Calculations on the Nb-Ir-Pt compound Nb12IrPt3 (space group Pmmm) with DFT (r2SCAN) yield a volume of 17 Å³/atom.

With r²SCAN with spin–orbit coupling, we obtain for Cs2BaNb2O7 (cesium barium niobium oxide) (space group C2/m) a valence spin splitting of 0.00 meV, a valence spin splitting coefficient α of 0.00 eV Å, a conduction spin splitting of 0.00 meV and a conduction spin splitting coefficient α of 0.00 eV Å.

Calculations on Sr2Pd4Sn3Si (space group P-4m2) with DFT (r2SCAN) yield a states at the Fermi level per eV per atom of its element (Sr 4d) of 0.43, a states at the Fermi level per eV per atom of its element (Pd 4d) of 0.25, a states at the Fermi level per eV per atom of its element (Sn 5s) of 0.053, a states at the Fermi level per eV per atom of its element (Sn 5p) of 0.55 and a states at the Fermi level per eV per atom of its element (Si 3p) of 0.44.

Calculations on TaVGe (tantalum vanadium germanide) (space group P-62m) with DFT (r2SCAN) yield a magnetic moment of 0.4 μB/atom.

Calculations on Sr3SbP (space group Pnma) with r²SCAN+rVV10 yield an energy above hull of 0.0 meV/atom, a cohesive energy of 3.71 eV/atom, a density of 3.82 g/cm³ and a formation energy with spin-orbit coupling of -1.278 eV/atom.

Calculations on Zr3CoCu2 (space group Cmmm) with DFT (r2SCAN) yield a width of hyperbolic range of 0.00 eV and a mean interband ε2 from 800 to 2500 nm of 33.

With r²SCAN+rVV10 shifted to the HSE06 gap, we obtain for BaBr4 (barium bromide) (space group P-1) a refractive index at long wavelengths of 2.19, an electronic permittivity of 4.79, a refractive index at 589 nm of 2.38, a birefringence at long wavelengths of 1.016, a birefringence at 589 nm of 1.382 and an onset of direct absorption at 1 per μm of 3.16 eV.

With DFT (r2SCAN), we obtain for Ac2BiH3 (actinium bismuth hydride) (space group C2/m) a distance to the next valence band of 0.02 eV.